Calculated properties

## Sc4Rh2ZnGa [R-3m]
r²SCAN results
shear modulus μ: 45.2 GPa
E-modulus: 120 GPa
negative ratio of transverse to axial strain: 0.33
theoretical density: 6.16 g/cm3
bulk modulus of elasticity: 115 GPa
universal anisotropic index: 0.13

## Ba4PdCu3 [Pmm2]
r²SCAN results
shear modulus μ: 9.2 GPa
E-modulus: 23.5 GPa
negative ratio of transverse to axial strain: 0.28
theoretical density: 5.42 g/cm3
bulk modulus of elasticity: 15.2 GPa
universal anisotropic index: 3.0

## C19H16N2O4 [P1]
r2SCAN+rVV10 results
shear modulus μ: 8.6 GPa
E-modulus: 22.4 GPa
negative ratio of transverse to axial strain: 0.30
theoretical density: 1.51 g/cm3
bulk modulus of elasticity: 13.2 GPa
universal anisotropic index: 12

## monoclinic trinickel tetraselenide
r²SCAN results
shear modulus μ: 37.1 GPa
E-modulus: 96.6 GPa
negative ratio of transverse to axial strain: 0.30
theoretical density: 6.87 g/cm3
bulk modulus of elasticity: 79.6 GPa
universal anisotropic index: 0.30
measured: density = 6.88 g/cm³ (wilkmanite)

## ThCr2Si2-type PrCo2Si2
r²SCAN results
shear modulus μ: 86.4 GPa
E-modulus: 210 GPa
negative ratio of transverse to axial strain: 0.22
theoretical density: 6.65 g/cm3
bulk modulus of elasticity: 123 GPa
universal anisotropic index: 0.56

## Rb3Sr2NpSe6 [C2/m]
r2SCAN+rVV10 results
shear modulus μ: 18.4 GPa
E-modulus: 46.4 GPa
negative ratio of transverse to axial strain: 0.26
theoretical density: 4.83 g/cm3
bulk modulus of elasticity: 32.2 GPa
universal anisotropic index: 0.72

## Ba8Bi5Sb [I-4]
r2SCAN+rVV10 results
shear modulus μ: 14.1 GPa
E-modulus: 36.4 GPa
negative ratio of transverse to axial strain: 0.29
theoretical density: 6.38 g/cm3
bulk modulus of elasticity: 28.5 GPa
universal anisotropic index: 0.55

## 6H-Ba3HoRu2O9
r²SCAN results
shear modulus μ: 58.4 GPa
E-modulus: 153 GPa
negative ratio of transverse to axial strain: 0.31
theoretical density: 7.04 g/cm3
bulk modulus of elasticity: 133 GPa
universal anisotropic index: 0.20